First-principles data

PdAu4In2 (Cmmm), neutral V_Au defect (site 1 of 2), supercell size: 28 atoms by r2SCAN+SOC => density of states within about 0.4 eV of the Fermi level 0.360 states/eV per atom
MnFe6Ge (P-6m2), Al substituting for Fe (site 2 of 2), 1 in 18 by PBEsol+DMFT => largest lasting moment of a d shell in the paramagnet 0.925 μB, largest instantaneous moment of a d shell 2.323 μB